First-principles data

Compound	Theory	Remark	Bond dissociation energy D_0 [eV]
MoF2Cl3 → MoF2Cl2 + Cl (gas phase)	r2SCAN-D4//ωB97X-D3(BJ)	not checked against measurements	2.60